First-principles data

PBEsol ΔSCF on r²SCAN+rVV10 geometries run on hydroxylated monoclinic HfO2(001), with 7.6 bridging OH per nm², surface O atom (bonded to 2 Hf, and to Al of the adsorbate; 0.6 Å below the adsorbate-free surface's top heavy atom) beside the adsorbed product of the step O-H* + AlCl3 → O-AlCl2* + HCl, coverage 0.95 per nm² (remark: its lab check passed, but had no case like this; the product may have lower forms) finished: O 1s core ionization energy (relative to the vacuum level of the surface with no adsorbate, calibrated using one experimental peak) = 535.38 eV, ΔBE(O 1s) vs. the substrate peak = -0.02 eV